Simulation summary

## tetragonal SrScZn$_2$ (No. 123)
r²SCAN results
imaginary part of the interband dielectric function at 3 eV: 7.5
imaginary part of the interband dielectric function at 5 eV: 6.0

## tetragonal GdCoIn$_5$ (No. 123)
r²SCAN results
NN Co–In separation: 2.69 Å
NN Gd–In separation: 3.22 Å

## cubic praseodymium aluminate (PrAlO$_3$) (No. 221)
r²SCAN results
NN Al–O separation: 1.88 Å
NN Pr–O separation: 2.66 Å

## trigonal NaCaMoF$_6$ (No. 163)
r2SCAN+U results
magnitude of the Ca quadrupole coupling constant: 3.23 MHz
position of the highest-frequency peak in the calcium NQR spectrum: 0.692 MHz
molybdenum electric field gradient (V$_{zz}$): 2.76 ×10²¹ V/m²
(V$_{xx}$ − V$_{yy}$)/V$_{zz}$ at the Mo site: 0.00
magnitude of the Mo quadrupole coupling constant: 1.47 MHz
position of the highest-frequency peak in the molybdenum NQR spectrum: 0.441 MHz